Simulation summary

Ba3Sr5 (I4/mmm) by AM05 (remark: doubtful: it relaxed to a cell whose proportions differ from the given one's by over 8%) -> energy of mixing from Sr and Ba in the Fm-3m structure -1.060 meV/atom